Simulation summary

Within r2SCAN on r2SCAN+rVV10 geometries, a Cl atom (bonded to Mo) of intact adsorbed MoO2Cl2 on fluorinated m-HfO₂(001) with 7.6 bridging F/nm² (coverage = 0.95/nm2) (remark: one of several forms of this termination; the surface is metastable, as it has a lower form; partly dissociated, with a bond stretched by over 18%) is found to have a Bader charge of Cl (ground state) of -0.43 e, a Bader charge of Cl (with the core hole, counting its charge) of 0.15 e and an adsorbate's gain of Bader electrons with the core hole (which overstates the charge transfer) of 0.24.

formation of cyclo[C(CCH₂)CCHCHCH]* and H* from cyclo[C(CCH₃)CCHCHCH]* on the NiSi(111) facet with Ni/Si termination was studied in RPBE//rev-vdW-DF2 (remark: not checked against measurements), where its reaction energy (each species adsorbed separately) equals 0.15 eV.

Within ωB97M(2)//PBE0-D3(BJ), the gas-phase reaction InI → In + I (remark: not checked against measurements; spin-orbit coupling is treated only roughly) is found to have a bond dissociation enthalpy at 298 K of 309.2 kJ/mol.

Within RPBE ΔSCF on r2SCAN+rVV10 geometries, an F atom (bonded to B; one of 2 alike) of intact adsorbed BF3 on 0.25 ML O(fcc)/Ir(111)-(2×2) (coverage = 0.98/nm2) (remark: its lab check passed, but had no case like this; a bond of the surface opens) is found to have a core-level F 1s binding energy (from the Fermi level, calibrated to one measured line) of 684.69 eV.

Within PBE0-D3(BJ)//ωB97X-D3(BJ), gaseous Se(NH2)2 (name: diamidoselenium) (remark: not checked against measurements; the ion is at best metastable) is found to have an anion vertical detachment energy of 1.41 eV.

Within r2SCAN, an H atom (neighbours Zn at 1.66 Å (which has 3 O), In at 1.94 Å (4 O); nearest O at 2.48 and 2.60 Å) at an O vacancy holding one H (charge -1; as H on metal; the missing O was bonded to 1 In and 3 Zn; nearest metals Zn at 1.9 Å, Zn at 2.0 Å, Zn at 2.1 Å, In at 2.1 Å and Zn at 3.0 Å) in a-InZnO (In:Zn = 1:3) (remark: such values missed their lab check, which had only other elements; a learned potential made the glass; it may ionize in a larger cell; metals trap two of the electrons, and in HSE06 such forms are almost never as stable as charge +1) is found to have a quadrupole coupling C_Q of ²H of 0.059 MHz and a field-gradient asymmetry η of 0.27.

An In atom (bonded to 6 O; 2.80 Å from the defect) at interstitial H (charge -1; as H on metal; nearest metals In at 1.8 Å, Zn at 1.9 Å, In at 2.5 Å, In at 2.8 Å and Zn at 2.8 Å) in a-InZnO (In:Zn = 1:1) was studied in r2SCAN (remark: not checked against measurements; a learned potential made the glass; usually not the lowest form at this charge; without the cell's charged background, about 0.2 eV higher per unit of positive charge; with the core hole its sign may differ), where its initial-state In 1s binding-energy shift (relative to its element's mean in the defect-free film) equals -0.05 eV and its initial-state In 1s binding-energy shift (relative to the same atom without the defect) equals -0.09 eV.

A lattice vacancy paired with substitutional vanadium in face-centered cubic Au (at the energy minimum of the migration path) was studied in PBEsol (remark: this method missed its lab check), where its lowest principal value of the elastic dipole (positive if it expands the crystal) equals -10.2 eV, its middle principal value of the elastic dipole (positive if it expands the crystal) equals -10.0 eV and its highest principal value of the elastic dipole (positive if it expands the crystal) equals -10.0 eV.

The reaction O-[C5H13O2Si]* + MoF6 → O-MoF5* + [C5H13O2Si]F at a full inhibitor layer of trimethoxy(propyl)silane (bound by Si(nPr)(OMe)3 + H* → SiC5H13O2* + CH4O; 2.8 per nm²), less one molecule per cell, on a-SiO₂ with a surface OH coverage of 4.1 per nm² (A = 1.45 nm², P = 10 Pa) was studied in transition-state theory on HSE06-D3(BJ)//r2SCAN+rVV10 (remark: not checked against measurements; from a constrained structure, not a true saddle; one patch of a glass that a learned potential made; the slab has a lower form; with estimated vibrations), where its log10 of the rate constant of the reaction from the adsorbed state in s⁻¹ (400 °C) equals -3.7.

Within r2SCAN+rVV10//rev-vdW-DF2, CH₃C(CH₂)(CH₃)N* → CH₃C(CH₂)CH₃* + N* on the Mo/N-terminated β-Mo₂N(001) surface (remark: the same calculation in rev-vdW-DF2 missed its lab check) is found to have an activation barrier from the adsorbed reactant of 0.89 eV.

The point defect Sn_Zn in ZnInGaO₄ (space group R3m) was studied in HSE06, where its distance from the Sn atom to its nearest neighbour, O (charge +2) equals 1.97 Å and its displacement of the Sn atom from the lattice site (charge +2) equals 0.08 Å.

Within B2GP-PLYP-D3(BJ)//ωB97X-D3(BJ), gaseous SiMe3(NHtBu) (name: (tert-butylamino)trimethylsilane) (remark: not checked against measurements) is found to have a vertical ionization energy of 8.30 eV and an adiabatic ionization energy of 7.84 eV.

Within HSE06, the point defect Ga_Hf in ordered Hf₀.₅Zr₀.₅O₂ (space group Pc) (polar orthorhombic phase, Hf and Zr in alternate (001) planes, charge 0, spin 1/2, about C1 symmetry, nucleus: O with 1 Ga at 2.03 Å, 1 Hf at 2.36 Å and 1 Zr at 2.36 Å, with the most spin) (remark: a lower, rearranged state exists) is found to have a net p spin on the atom (in its PAW sphere) of 0.673 electrons.

Within LAK on r2SCAN geometries, Bi-substituted SiGe (F-43m, 3.7% Bi occupancy on the Ge site, 8.7×10²⁰ cm⁻³) (neutral dopants arranged periodically in an ordered alloy, fixed undoped r2SCAN cell, without spin-orbit interaction) (remark: not checked against measurements) is found to have an energy of the conduction valley at L relative to the band edge (undoped host) of 0.451 eV and a change on doping in the energy of the conduction valley at L relative to the band edge of 0.011 eV.

Ga on C's site in 3C-SiC (space group F-43m) (charge +2, 3 unpaired electrons, no free-carrier scattering, 1e20 defects/cm³) was studied in HSE06 (partly with r2SCAN force constants) + T-matrix and Boltzmann transport (remark: the same calculation in r2SCAN missed its lab check on dopants that give free carriers; the defect's scattering is probably a little low; leaves out scattering by the defect's spin or reorientation; may not be converged in the phonon mesh; from a small supercell, whose images affect the defect strongly), where its reduction of the lattice thermal conductivity at 300 K equals 61 % and its added thermal resistivity at 300 K equals 2.9 m K/kW.

the gas-phase reaction Pt(acac)2 → Pt(acac)(CH3) + CH3C(O)CHCO (acac: acetylacetonate) was studied in ωB97M-V//PBE0-D3(BJ) (remark: this method missed its lab check on main-group barriers; the saddle lies below the separated products; a bond opens before this saddle, over an unknown barrier), where its activation enthalpy at 298 K (one step) equals 190.5 kJ/mol.